Computed values

gas-phase reaction Sn(tBu)Cl3 → SnHCl3 + Me2C=CH2 | PBE0-D3(BJ) | magnitude of the imaginary frequency at the transition state 1008 cm-1 | d_TS(C-H), breaking bond 1.759 Å | d_TS(Sn-C), breaking bond 2.289 Å | Sn···H separation in the TS structure for the nascent bond 1.862 Å